Computed values

Within r2SCAN, a Si dangling bond (backed by two Si and one O) near the interface of HfSiO4 on Si(001) (0.7 Å into the Si from interface 1, the upper (001) face of Si against HfSiO4, total charge 0, reaction: Si• + HF → Si-F + H) (remark: one path at one site in one model; the released atom ends up bonded, not free; only H's modes are counted, with one too many at the saddle; not checked against measurements) is found to have a ZPE(TS) − ZPE(initial state), H isotope of -0.133 eV, a ZPE correction to the forward barrier (D) of -0.094 eV, a ZPE correction to the reverse activation energy (H) of -0.043 eV, a ΔZPE‡_rev (D) of -0.030 eV, a ΔE_ZPE (reaction, H) of -0.090 eV and a ZPE correction to the reaction energy (D) of -0.064 eV. Within HSE06 ΔSCF on r2SCAN geometries, the S–C complex (S_O–C_O) in monoclinic gallium sesquioxide (charge 0, on the O site with 3 Ga at 1.84 to 1.94 Å, atom: S with 1 C at 1.78 Å and 3 Ga at 2.23 to 2.29 Å, part of the defect) (remark: such values missed their lab check, which had only other elements) is found to have a S 2p core-level binding energy shift relative to substitutional S on the O site in charge state 0 of 1.90 eV. an isolated Y adatom on single-layer WSe2 was studied in r2SCAN+rVV10 (remark: this method missed its lab check on metal adatoms), where its ΔE_ads from the free atom (negative = exothermic) equals -1.683 eV. The reaction PHC(CH3)3* → PC(CH3)3* + H* (decomposition of an adsorbed fragment; the group's H moves to a surface Ge atom that is three or more bonds from its site, and its P atom bonds to a surface Ge atom that is two bonds from its site) at the two atoms of one dimer (Ge-PHC(CH3)3 and Ge-H) on otherwise clean Si(001)-(2×1) with all first-layer atoms being Ge (2.36 nm² cell) was studied in HSE06-D3(BJ)//r2SCAN+rVV10 (remark: not checked against measurements), where its ΔE_r (product at best site found) equals 0.01 eV. Within rev-vdW-DF2//r2SCAN+rVV10, the reaction Hf* + 4 F* + 4 NH3(g) → Hf vacancy + Hf(NH2)4(g) + 4 HF(g) at a top Hf atom (originally bonded to 6 F; already out on the surface, 6.3 Å from its lattice site) on fluorinated (-111)-oriented slab of monoclinic HfO2 with 18.3 × 10¹⁴ fluorine atoms per cm² (in a rebuilt form of the surface, 1.31 nm² cell) (remark: r2SCAN+rVV10 missed its lab check on which materials etch; the surface has many rebuilt forms, and lower ones may exist; the surface is metastable, as it has a lower form) is found to have an overall energy of reaction per atom etched of 6.88 eV. The O–W complex (O_i–W_Hf) in monoclinic hafnium(IV) oxide (P21/c) (charge -1, spin 1/2, about C1 symmetry, nucleus: O with 1 W at 2.05 Å, 2 Hf at 2.06 to 2.09 Å and 1 O at 2.33 Å, 2.05 Å from the atom with the most spin) was studied in HSE06 (remark: the sign means little, as η is near 1), where its ¹⁷O quadrupole coupling constant equals 3.74 MHz and its EFG asymmetry (V_xx − V_yy)/V_zz equals 0.92. Within rev-vdW-DF2, AlCl3* on acac-precovered Al-terminated RuAl(100) (2.5 acac per nm²) (1.61 nm² cell, acac: acetylacetonate) (remark: this method missed its lab check on clean surfaces) is found to have an adsorption energy ΔE_ads (exothermic negative) of -2.76 eV. The removal of one surface atom as SiH4(g) on 4H-SiC(000-1) terminated by one H per top-layer C atom, after adsorption of 6.1 H nm⁻² (0.98 nm² cell) was studied in RPBE//r2SCAN+rVV10 (remark: not checked against measurements; a rebuilt layer, which a real surface needn't reach; an upper bound; on the hexagonally stacked one of this polytype's two terraces), where its ΔE_removal at the most favorable site found, with any ligands drawn from the surface equals 3.33 eV. interstitial H in amorphous In-Ge oxide (In:Ge = 5:1) (charge +1, as a hydroxyl whose O is bonded to In at 2.28 Å, In at 2.29 Å, In at 2.35 Å, with the next O 2.22 Å from H) was studied in r2SCAN (remark: a learned potential made the glass; this method's wavenumbers just missed their lab check), where its harmonic wavenumber of the O–H stretching mode equals 3630 cm⁻¹, its O–H bond distance equals 0.973 Å and its Bader atomic charge of H equals 0.59 e. 3C-SiC (space group F-43m) with 1.56% of the Si atoms replaced by V (7.6×10²⁰ cm⁻³) (periodic array of neutral dopants, at the undoped r2SCAN lattice, site symmetry -42m, no spin-orbit coupling) was studied in TASK on r2SCAN geometries (remark: not checked against measurements; another form is close in energy, and other methods may prefer it), where its valence-band shift ΔE_v relative to the undoped crystal, aligned at the host cores equals -0.050 eV, its unfolded weight at the valence band edge E_v equals 96 %, its proportion of the VBM wavefunction residing on V equals 1.0 %, its exchange splitting of the valence band maximum (minority minus majority spin) equals 0.005 eV, its energy shift of the bottom of the conduction band on doping, with the cores of the host atoms lined up equals -0.005 eV and its retained spectral weight at the conduction band minimum (CBM) equals 93 %. Within PBEsol on r2SCAN geometries, dissolved Fe in HfN (Fm-3m) (rich limits set by the pure elements or spontaneous vacancies, ignoring other compounds) (remark: the same calculation in r2SCAN missed its lab check) is found to have a Hf-rich equilibrium activation enthalpy of diffusion via V_Hf, with its most stable site as the zero of energy of 5.33 eV, an activation energy for N-vacancy-mediated diffusion at equilibrium under Hf-rich conditions, referenced to the most stable site of 2.64 eV, an activation energy for Hf-vacancy-mediated diffusion at equilibrium under N-rich conditions, referenced to the most stable site of 3.12 eV and a N-rich equilibrium activation enthalpy of diffusion via V_N, with its most stable site as the zero of energy of 8.01 eV. bond cleavage in adsorbed MoOCl4 yielding MoCl4* + O* on the Mo/Si termination of tetragonal MoSi2(110) was studied in rev-vdW-DF2 (remark: this method missed its lab check; it probably has a faster way to split), where its forward activation barrier from the adsorbed reactant equals 0.72 eV and its transition-state level on the energy profile, with the gas-phase reactant as zero equals -4.24 eV. An In atom (bonded to 6 O at 2.09 to 2.45 Å) in amorphous In-Zn oxide (In:Zn = 5:1) (defect-free, quenched sample 3) was studied in r2SCAN with semicore states (remark: such values missed their lab check, which had only other elements; a learned potential made the glass), where its C_Q (e²qQ/h) of ¹¹⁵In equals -344 MHz. Within binary-encounter-Bethe (BEB) theory on G0W0 levels//ωB97X-D3(BJ), gaseous SnMe3(CF3) (name: trimethyl(trifluoromethyl)tin) (remark: not checked against measurements) is found to have an electron-impact TICS at 100 eV of 17.7 Å², an electron-impact TICS at 200 eV of 14.6 Å², an electron-impact TICS at 500 eV of 8.89 Å² and an electron-impact TICS at 1000 eV of 5.47 Å². HCOO adsorbed on Ru(10-15) precovered with 1.2 dmbd per nm² (1.69 nm² cell, dmbd: 2,3-dimethylbutadiene) was studied in r2SCAN+rVV10//rev-vdW-DF2 (remark: the same calculation in rev-vdW-DF2 missed its lab check on clean surfaces), where its reaction energy to form it from the gases H2O, CH4 and H2 equals 0.08 eV. Within rev-vdW-DF2, the reaction Rh(CH2CHCHCH)(Cp)* → Rh(Cp)* + CH2CHCHCH* on Rh(100) (remark: the barrier may be too low, as DFT didn't follow the whole path) is found to have a length of the breaking Rh-C bond in the transition state of 2.63 Å, an absolute value of the transition-state imaginary frequency, frozen slab of 155 cm⁻¹, a Bader charge on the adsorbate in the transition state (net) of -0.34 e and a zero-point energy correction to the forward activation energy of 0.04 eV. Within r2SCAN ΔSCF on r2SCAN+rVV10 geometries, a Ga atom (in C2H5Ga; bonded to C, and to 3 O of the surface) of the adsorbed product of the step O-H* + O-GaEt2* → (O)2GaEt* + C2H6 (earlier: GaEt3 binds at O-H and loses Et as C2H6) on InGaZnO4 (amorphous, 6.9 surface OH per nm²) (coverage 0.86 per nm²) (remark: its lab check passed, but had no case like this; one small patch, and a learned potential made the glass; the surface is metastable, as it has a lower form; its calibration, in a metal, may not carry over; the product may have lower forms) is found to have a Ga 2p3/2 binding energy (referenced to the vacuum level of the adsorbate-free surface, calibrated to one measured line) of 1122.10 eV. Pd replacing Mo in Mo3Si (trimolybdenum silicide) (Pm-3n) was studied in r2SCAN (remark: not checked against measurements), where its solution energy of Pd relative to bulk Pd and bulk Mo equals 1.50 eV. An O atom (bonded to 3 In at 2.02 to 2.09 Å) in amorphous In-Ga oxide (In:Ga = 1:1) (defect-free, quenched sample 6) was studied in LAK on r2SCAN geometries (remark: such values missed their lab check; a learned potential made the glass), where its ¹⁷O QCC (C_Q) equals 4.10 MHz. Mn in an interstitial position in zinc-blende aluminium antimonide was studied in DD-RSH-CAM (remark: this charge state isn't settled), where its Mn–Sb nearest-neighbour bond length for charge +2 equals 2.76 Å and its Mn–Al nearest-neighbour bond length for charge +1 equals 2.80 Å. Within transition-state theory on HSE06-D3(BJ)//r2SCAN+rVV10 with a CCSD(T) cluster correction, the reaction GeH3SiH3(g) + H* → GeH3* + SiH4(g) (exchange with a surface group; the molecule's Ge atom gives one of its own H atoms to the leaving group, and takes the surface's) at a surface Si atom on (111)-oriented Si surface capped with H atoms (1.15 nm² cell) (remark: not checked against measurements) is found to have a lg(r/s⁻¹) per vacant site for reaction from the gas phase at 400 °C and 1 Torr of -6.9, a lg(r/s⁻¹) per vacant site for reaction from the gas phase at 600 °C and 1 Torr of -4.6, a lg(r/s⁻¹) per vacant site for reaction from the gas phase at 800 °C and 1 Torr of -3.1, a lg(r/s⁻¹) per vacant site for reaction from the gas phase at 1000 °C and 1 Torr of -2.0, a log10 of the rate constant (s⁻¹) for reaction from the adsorbed state at 400 °C of 1.4 and a log10 of the rate constant (s⁻¹) for reaction from the adsorbed state at 600 °C of 4.1. Within B2GP-PLYP-D3(BJ)//ωB97X-D3(BJ), the gas-phase ion-pair formation e⁻ + NbF5(NMe3) → NbF4(NMe3)⁺ + F⁻ + e⁻ (remark: not checked against measurements) is found to have a minimum energy thermochemically required for the reaction at 0 K of 8.83 eV. V_O with added H near the a-La2O3/a-SiO2 interface (6.1 Å into the amorphous La2O3 from interface 1) was studied in HSE06 (remark: one site in one model; includes a wider rearrangement of the stack; not checked against measurements), where its binding energy of H relative to interstitial H at 5.5 Å into the amorphous La2O3, positive for bound, E_F at the a-La2O3 CBM equals -1.93 eV. A Ga atom (bonded to 4 O; 2.87 Å from the defect) at an O vacancy (charge +2; the missing O was bonded to 2 Ga and 1 Zn; nearest metals Zn at 2.1 Å, Ga at 2.3 Å, Ga at 2.9 Å, Ga at 3.0 Å and Zn at 3.7 Å) in amorphous multicomponent oxide with In, Ga and Zn cations in a mole ratio of 1:2:1 was studied in HSE06 on r2SCAN geometries (remark: such values missed their lab check; a learned potential made the glass; the sign means little, as η is near 1), where its gallium-71 quadrupolar coupling C_Q equals 21.8 MHz.